Calculated properties

r²SCAN+rVV10 predicts that HgSnPo (space group P4/nmm) has a formation enthalpy of -0.06 eV per atom. HSE06 hybrid DFT gives LiVN₂ (space group P4/nmm) a formation enthalpy of -0.93 eV per atom. r2SCAN meta-GGA predicts that SmAg₄In₂ (space group I4/mmm) has a formation enthalpy of -0.23 eV per atom. r²SCAN+rVV10 predicts that half-Heusler UPtSn has a formation enthalpy of -0.72 eV per atom. r2SCAN meta-GGA predicts that NbMo₂Si₆ (space group I4/mmm) (spin polarization neglected) has a formation enthalpy of -0.45 eV per atom. r2SCAN meta-GGA predicts that ytterbium oxybromide (YbOBr) (space group P4/nmm) has a formation enthalpy of -2.83 eV per atom. r2SCAN meta-GGA gives Rb4Pb2Ti3O7 (space group P-1) a formation enthalpy of -2.33 eV per atom. DFT (PBE) predicts that AgAuOF₂ (space group Pnma) has a formation enthalpy of -0.70 eV per atom. r²SCAN+rVV10 gives LuMgPtTl (space group F-43m) a formation enthalpy of -0.51 eV per atom. r2SCAN meta-GGA gives ThCo3Ni2 (space group Cmmm) a formation enthalpy of -0.15 eV per atom. r2SCAN meta-GGA gives W₂Re₄B₃ (space group Pbcn) a formation enthalpy of -0.01 eV per atom. r²SCAN+rVV10 gives chloryl fluoride (ClO₂F) (space group P2₁2₁2₁) a formation enthalpy of -0.32 eV per atom. r²SCAN+rVV10 predicts that ordered Cs₀.₅Li₀.₅Br (space group P4/nmm) has a formation enthalpy of -1.90 eV per atom. r²SCAN+rVV10 predicts that CrSbO₃ (space group R3c) has a formation enthalpy of -1.85 eV per atom. HSEsol predicts that Cs2CuAuCl6 (space group I4/mmm) has a formation enthalpy of -1.23 eV per atom. r2SCAN meta-GGA gives Rb₂NpO₄ (space group I4/mmm) a formation enthalpy of -2.71 eV per atom.